Computed values

## Mg2SnCl6 [P-31m]
r2SCAN meta-GGA results
high-frequency dielectric constant ε_∞ (r2SCAN): 3.27

## Na2Cd2TeO6 [C2/m]
r2SCAN meta-GGA results
high-frequency dielectric constant ε_∞ (r2SCAN): 3.35

## KNaAs2H4 [I4/mcm]
r2SCAN meta-GGA results
high-frequency dielectric constant ε_∞ (r2SCAN): 3.80

## bismoclite (BiOCl) [P4/nmm]
r2SCAN meta-GGA results
high-frequency dielectric constant ε_∞ (r2SCAN): 5.08

## Ba2NI [P63/mmc]
r2SCAN meta-GGA results
high-frequency dielectric constant ε_∞ (r2SCAN): 5.67

## Li7Ge2VO10 [Cm]
r2SCAN meta-GGA results
high-frequency dielectric constant ε_∞ (r2SCAN): 2.96

## half-Heusler ZrIrSb
r2SCAN meta-GGA results
high-frequency dielectric constant ε_∞ (r2SCAN): 14.59

## Cs2GeCl4 [Fmm2]
r2SCAN meta-GGA results
high-frequency dielectric constant ε_∞ (r2SCAN): 3.38